Formula, Symmetry, Method, Remark, Result
Sr₂OBr₂, "Ibam, orthorhombic", r2SCAN meta-GGA, -, calculated band gap Eg 4.0 eV
KInH₂, "Cmcm, orthorhombic", rSCAN, doubtful, direction-averaged hole mass mh (harmonic mean) 0.324 mₑ